Computed values

Compound  Case  Method  Remark  Chemical shift of the O K absorption edge onset vs. the same atom with the defect absent [eV]  O K-edge XANES centroid shift (same atom, with defect minus without) [eV]
amorphous indium gallium zinc oxide with an atomic ratio of In:Ga:Zn = 2:1:3  O atom (neighbours Zn at 1.90 Å (which has 4 O), Ga at 1.92 Å (4 O), Zn at 1.96 Å (4 O), In at 2.27 Å (6 O); 2.8 Å from the defect) at an O vacancy (charge +2; the missing O was bonded to 2 In and 1 Zn; nearest metals Zn at 2.4 Å, Zn at 2.6 Å, In at 2.7 Å, In at 3.0 Å and In at 3.1 Å)  LAK with a full core hole on r2SCAN geometries  such values missed their lab check; a learned potential made the glass  -0.50  -0.26
amorphous Ga-Zn oxide (Ga:Zn = 1:5)  O atom (neighbours Zn at 1.77 Å (which has 2 O), Zn at 1.91 Å (4 O), Zn at 1.92 Å (4 O); 3.07 Å from the defect) at an O vacancy (charge +2; the missing O was bonded to 1 Ga and 2 Zn; nearest metals Ga at 1.8 Å, Zn at 2.1 Å, Zn at 2.5 Å, Zn at 3.2 Å and Zn at 3.6 Å)  r2SCAN with a full core hole  such values missed their lab check; a learned potential made the glass  -0.47  0.14
gallium zinc oxide (amorphous, 1 Ga per 2 Zn)  O atom (of a hydroxyl; neighbours Zn at 1.99 Å (which has 4 O), Zn at 2.01 Å (4 O), Zn at 2.03 Å (5 O); H at 0.985 Å; 0.99 Å from the defect) at interstitial H (charge +1; as a hydroxyl; nearest metals Zn at 2.4 Å, Zn at 2.4 Å, Zn at 2.4 Å, Ga at 2.6 Å and Zn at 2.8 Å)  r2SCAN with half a core hole  such values missed their lab check; a learned potential made the glass; includes a lasting rearrangement of the glass  1.81  1.74
amorphous indium gallium zinc oxide with an atomic ratio of In:Ga:Zn = 2:1:1  O atom (neighbours In at 2.07 Å (which has 5 O), In at 2.23 Å (6 O), In at 2.27 Å (6 O), In at 2.39 Å (5 O); 2.26 Å from the defect) at an O vacancy (charge +2; the missing O was bonded to 3 In and 1 Ga; nearest metals In at 2.2 Å, In at 2.3 Å, Ga at 2.4 Å, In at 2.5 Å and In at 3.3 Å)  r2SCAN with half a core hole  such values missed their lab check; a learned potential made the glass  0.05  -0.60
low-density a-InGaZnO4 (ρ = 4.75 g/cm³)  O atom (of a hydroxyl; neighbours Ga at 1.87 Å (which has 4 O), Ga at 1.90 Å (4 O); H at 1.000 Å; 1.0 Å from the defect) at interstitial H (charge +1; as a hydroxyl; nearest metals Ga at 2.5 Å, Ga at 2.5 Å, Zn at 2.6 Å, In at 2.9 Å and In at 3.2 Å)  r2SCAN with a full core hole  such values missed their lab check; a learned potential made the glass; the structure isn't a minimum in HSE06  1.91  1.28
amorphous In-Zn oxide (In:Zn = 1:5)  O atom (neighbours Zn at 1.94 Å (which has 4 O), Zn at 1.95 Å (4 O), Zn at 2.02 Å (4 O), In at 2.23 Å (6 O); 3.99 Å from the defect) at an O vacancy (charge 0; the missing O was bonded to 2 In and 2 Zn; nearest metals In at 1.2 Å, Zn at 2.0 Å, In at 2.5 Å, Zn at 2.7 Å and Zn at 3.6 Å)  LAK with a full core hole on r2SCAN geometries  such values missed their lab check; a learned potential made the glass  -0.07  0.23
glassy Ga2O3  O atom (of a hydroxyl; neighbours Ga at 1.86 Å (which has 4 O), Ga at 1.95 Å (5 O); H at 1.009 Å; 1.01 Å from the defect) at interstitial H (charge +1; as a hydroxyl; nearest metals Ga at 2.4 Å, Ga at 2.4 Å, Ga at 2.6 Å, Ga at 2.7 Å and Ga at 3.4 Å)  r2SCAN with half a core hole  such values missed their lab check; a learned potential made the glass  2.50  1.68
gallium zinc oxide (amorphous, 2 Ga per 1 Zn)  O atom (neighbours Ga at 1.76 Å (which has 4 O), Ga at 1.77 Å (4 O); 3.58 Å from the defect) at an O vacancy (charge +2; the missing O was bonded to 3 Ga and 1 Zn; nearest metals Ga at 2.4 Å, Ga at 2.4 Å, Ga at 2.5 Å, Zn at 2.7 Å and Zn at 3.0 Å)  r2SCAN with a full core hole  such values missed their lab check; a learned potential made the glass; includes a lasting rearrangement of the glass  -1.34  -0.38
indium zinc oxide (amorphous, 1 In per 1 Zn)  O atom (neighbours Zn at 1.90 Å (which has 4 O), Zn at 1.97 Å (4 O), Zn at 2.01 Å (4 O), In at 2.07 Å (5 O); 2.3 Å from the defect) at an O vacancy (charge +2; the missing O was bonded to 2 In and 2 Zn; nearest metals In at 2.2 Å, Zn at 2.3 Å, Zn at 2.5 Å, In at 2.7 Å and Zn at 2.9 Å)  LAK with a full core hole on r2SCAN geometries  such values missed their lab check; a learned potential made the glass; includes a lasting rearrangement of the glass  0.37  -0.07
indium gallium oxide (amorphous, 1 In per 5 Ga)  O atom (neighbours Ga at 1.87 Å (which has 5 O), Ga at 1.88 Å (4 O), Ga at 1.96 Å (4 O); 2.87 Å from the defect) at an O vacancy (charge +2; the missing O was bonded to 2 In and 2 Ga; nearest metals Ga at 2.0 Å, In at 2.4 Å, In at 3.0 Å, Ga at 3.1 Å and In at 3.3 Å)  r2SCAN with a full core hole  such values missed their lab check; a learned potential made the glass; includes a lasting rearrangement of the glass  0.58  0.12
amorphous In-Ga oxide (In:Ga = 2:1)  O atom (neighbours Ga at 2.08 Å (which has 5 O), In at 2.17 Å (4 O), In at 2.25 Å (5 O), In at 2.32 Å (6 O); 3.05 Å from the defect) at an O vacancy (charge +2; the missing O was bonded to 3 In; nearest metals In at 2.3 Å, In at 2.6 Å, Ga at 2.9 Å, In at 3.3 Å and Ga at 3.4 Å)  LAK with a full core hole on r2SCAN geometries  such values missed their lab check; a learned potential made the glass  -0.04  -0.28
amorphous Ga-Zn oxide (Ga:Zn = 1:1)  O atom (neighbours Ga at 1.75 Å (which has 3 O), Zn at 1.89 Å (4 O), Zn at 1.91 Å (4 O); 3.47 Å from the defect) at an O vacancy (charge +2; the missing O was bonded to 2 Ga and 1 Zn; nearest metals Zn at 2.0 Å, Ga at 2.2 Å, Ga at 2.9 Å, Zn at 3.3 Å and Ga at 3.5 Å)  LAK with a full core hole on r2SCAN geometries  such values missed their lab check; a learned potential made the glass  -0.99  0.02
indium gallium oxide (amorphous, 1 In per 2 Ga)  O atom (of a hydroxyl; neighbours Ga at 1.88 Å (which has 4 O), Ga at 1.91 Å (5 O); H at 0.984 Å; 0.98 Å from the defect) at interstitial H (charge +1; as a hydroxyl; nearest metals Ga at 2.6 Å, Ga at 2.6 Å, Ga at 2.7 Å, Ga at 3.1 Å and In at 3.3 Å)  r2SCAN with half a core hole  such values missed their lab check; a learned potential made the glass; includes a lasting rearrangement of the glass  1.96  1.46
amorphous indium gallium zinc oxide with an atomic ratio of In:Ga:Zn = 2:2:1  O atom (of a hydroxyl; neighbours Ga at 2.08 Å (which has 5 O), In at 2.23 Å (6 O), In at 2.33 Å (5 O); H at 0.973 Å; 0.97 Å from the defect) at interstitial H (charge +1; as a hydroxyl; nearest metals Ga at 2.5 Å, In at 2.7 Å, Ga at 2.8 Å, Zn at 2.8 Å and In at 2.9 Å)  r2SCAN with a full core hole  such values missed their lab check; a learned potential made the glass  1.80  0.78
amorphous indium gallium zinc oxide with an atomic ratio of In:Ga:Zn = 1:1:2  O atom (of a hydroxyl; neighbours Ga at 1.87 Å (which has 4 O), In at 2.16 Å (5 O); H at 1.006 Å; 1.01 Å from the defect) at interstitial H (charge +1; as a hydroxyl; nearest metals Ga at 2.5 Å, Zn at 2.6 Å, Ga at 2.7 Å, In at 2.7 Å and In at 2.8 Å)  r2SCAN with half a core hole  such values missed their lab check; a learned potential made the glass; includes a lasting rearrangement of the glass  1.54  1.62
amorphous indium gallium zinc oxide with an atomic ratio of In:Ga:Zn = 1:4:1  O atom (of a hydroxyl; neighbours In at 2.16 Å (which has 6 O), In at 2.45 Å (6 O); H at 0.970 Å; 0.97 Å from the defect) at interstitial H (charge +1; as a hydroxyl; nearest metals In at 2.5 Å, In at 2.7 Å, Ga at 3.0 Å, In at 3.2 Å and In at 3.3 Å)  LAK with a full core hole on r2SCAN geometries  such values missed their lab check; a learned potential made the glass  1.71  0.24
amorphous indium gallium zinc oxide with an atomic ratio of In:Ga:Zn = 1:2:1  O atom (neighbours Ga at 1.82 Å (which has 4 O), In at 2.11 Å (5 O), In at 2.18 Å (5 O); 3.09 Å from the defect) at an O vacancy (charge 0; the missing O was bonded to 2 In and 1 Ga; nearest metals Zn at 1.5 Å, Ga at 1.8 Å, In at 2.2 Å, In at 2.4 Å and In at 3.7 Å)  r2SCAN with a full core hole  such values missed their lab check; a learned potential made the glass  0.04  0.03
amorphous indium gallium zinc oxide with an atomic ratio of In:Ga:Zn = 3:2:1  O atom (neighbours Ga at 1.87 Å (which has 4 O), Zn at 1.91 Å (3 O), In at 2.18 Å (5 O), In at 2.48 Å (6 O); 2.47 Å from the defect) at an O vacancy (charge +2; the missing O was bonded to 2 In, 1 Ga and 1 Zn; nearest metals In at 2.3 Å, In at 2.3 Å, Ga at 2.3 Å, Zn at 2.4 Å and Ga at 3.6 Å)  r2SCAN with half a core hole  such values missed their lab check; a learned potential made the glass; includes a lasting rearrangement of the glass  0.08  -0.09
amorphous indium gallium zinc oxide with an atomic ratio of In:Ga:Zn = 4:2:3  O atom (neighbours In at 2.08 Å (which has 5 O), Zn at 2.17 Å (4 O), In at 2.17 Å (5 O), In at 2.23 Å (6 O); 2.51 Å from the defect) at an O vacancy (charge 0; the missing O was bonded to 1 In, 1 Ga and 2 Zn; nearest metals Ga at 1.5 Å, Zn at 1.7 Å, Zn at 2.1 Å, In at 2.4 Å and Zn at 3.4 Å)  r2SCAN with half a core hole  such values missed their lab check; a learned potential made the glass  -0.34  -0.26
amorphous indium gallium zinc oxide with an atomic ratio of In:Ga:Zn = 5:1:6  O atom (neighbours Ga at 2.07 Å (which has 4 O), In at 2.16 Å (4 O), In at 2.18 Å (5 O), Zn at 2.18 Å (5 O); 2.15 Å from the defect) at an O vacancy (charge 0; the missing O was bonded to 2 In and 1 Ga; nearest metals In at 1.6 Å, Ga at 1.7 Å, In at 2.4 Å, Zn at 3.3 Å and In at 3.6 Å)  r2SCAN with a full core hole  such values missed their lab check; a learned potential made the glass; it may ionize in a larger cell  -0.18  -0.42
indium zinc oxide (amorphous, 2 In per 1 Zn)  O atom (of a hydroxyl; neighbours Zn at 2.11 Å (which has 4 O), In at 2.35 Å (6 O), In at 2.44 Å (6 O); H at 0.972 Å; 0.97 Å from the defect) at interstitial H (charge +1; as a hydroxyl; nearest metals Zn at 2.4 Å, In at 2.8 Å, In at 2.8 Å, In at 2.9 Å and In at 3.2 Å)  r2SCAN with half a core hole  such values missed their lab check; a learned potential made the glass  2.30  1.37
amorphous In-Ga-Zn oxide (In:Ga:Zn = 4:1:1)  O atom (of a hydroxyl; neighbours Ga at 1.98 Å (which has 4 O), Zn at 2.05 Å (4 O), In at 2.23 Å (6 O); H at 1.023 Å; 1.02 Å from the defect) at interstitial H (charge +1; as a hydroxyl; nearest metals Zn at 2.4 Å, Ga at 2.5 Å, In at 2.6 Å, In at 2.8 Å and In at 2.9 Å)  r2SCAN with half a core hole  such values missed their lab check; a learned potential made the glass  1.95  1.58
amorphous In-Ga-Zn oxide (In:Ga:Zn = 2:1:2)  O atom (neighbours Ga at 1.93 Å (which has 3 O), In at 2.06 Å (5 O), In at 2.08 Å (4 O); 2.99 Å from the defect) at an O vacancy (charge 0; the missing O was bonded to 1 In, 1 Ga and 1 Zn; nearest metals Ga at 1.7 Å, Zn at 1.8 Å, Zn at 2.6 Å, In at 2.9 Å and Ga at 3.7 Å)  r2SCAN with a full core hole  such values missed their lab check; a learned potential made the glass  -0.86  0.03
amorphous indium gallium zinc oxide with an atomic ratio of In:Ga:Zn = 2:3:1  O atom (neighbours Ga at 1.86 Å (which has 4 O), Zn at 2.15 Å (5 O), In at 2.19 Å (5 O), In at 2.23 Å (6 O); 3.33 Å from the defect) at an O vacancy (charge 0; the missing O was bonded to 2 In and 2 Ga; nearest metals Ga at 1.7 Å, In at 1.9 Å, Ga at 2.6 Å, In at 2.7 Å and Ga at 3.6 Å)  r2SCAN with half a core hole  such values missed their lab check; a learned potential made the glass  0.11  0.09
amorphous indium gallium zinc oxide with an atomic ratio of In:Ga:Zn = 3:1:2  O atom (of a hydroxyl; neighbours Zn at 2.01 Å (which has 4 O), Ga at 2.04 Å (5 O), Zn at 2.23 Å (5 O); H at 0.987 Å; 0.99 Å from the defect) at interstitial H (charge +1; as a hydroxyl; nearest metals In at 2.5 Å, Zn at 2.5 Å, Zn at 2.5 Å, Ga at 2.7 Å and Ga at 3.0 Å)  r2SCAN with half a core hole  such values missed their lab check; a learned potential made the glass  1.68  1.31
amorphous In-Zn oxide (In:Zn = 1:2)  O atom (of a hydroxyl; neighbours In at 2.12 Å (which has 6 O), In at 2.14 Å (6 O); H at 0.978 Å; 0.98 Å from the defect) at interstitial H (charge +1; as a hydroxyl; nearest metals Zn at 2.3 Å, In at 2.5 Å, In at 2.6 Å, In at 2.8 Å and In at 2.9 Å)  r2SCAN with a full core hole  such values missed their lab check; a learned potential made the glass  1.86  0.98
indium gallium oxide (amorphous, 1 In per 1 Ga)  O atom (of a hydroxyl; neighbours Ga at 1.88 Å (which has 4 O), In at 2.12 Å (6 O); H at 0.994 Å; 0.99 Å from the defect) at interstitial H (charge +1; as a hydroxyl; nearest metals Ga at 2.5 Å, In at 2.7 Å, In at 2.7 Å, Ga at 2.8 Å and In at 3.1 Å)  r2SCAN with half a core hole  such values missed their lab check; a learned potential made the glass  1.80  1.76
indium zinc oxide (amorphous, 5 In per 1 Zn)  O atom (neighbours Zn at 2.00 Å (which has 4 O), In at 2.03 Å (5 O), In at 2.23 Å (6 O), In at 2.39 Å (6 O); 2.11 Å from the defect) at an O vacancy (charge +2; the missing O was bonded to 4 In; nearest metals In at 1.8 Å, In at 2.4 Å, In at 2.9 Å, In at 3.0 Å and Zn at 3.2 Å)  r2SCAN with half a core hole  such values missed their lab check; a learned potential made the glass  -0.40  -0.46
amorphous indium gallium zinc oxide with an atomic ratio of In:Ga:Zn = 1:3:6  O atom (neighbours Zn at 1.88 Å (which has 3 O), Ga at 1.94 Å (4 O), Zn at 2.04 Å (4 O), Zn at 2.22 Å (4 O); 2.75 Å from the defect) at an O vacancy (charge +2; the missing O was bonded to 4 Zn; nearest metals Zn at 2.1 Å, Zn at 2.6 Å, Zn at 2.8 Å, Zn at 2.9 Å and Ga at 3.5 Å)  r2SCAN with half a core hole  such values missed their lab check; a learned potential made the glass  -0.01  -0.31
indium gallium oxide (amorphous, 3 In per 1 Ga)  O atom (neighbours In at 2.14 Å (which has 4 O), In at 2.21 Å (6 O), In at 2.27 Å (5 O), In at 2.27 Å (6 O); 2.16 Å from the defect) at an O vacancy (charge +2; the missing O was bonded to 3 In and 1 Ga; nearest metals In at 2.1 Å, In at 2.2 Å, In at 2.6 Å, Ga at 2.6 Å and In at 3.6 Å)  LAK with a full core hole on r2SCAN geometries  such values missed their lab check; a learned potential made the glass  -0.19  -0.50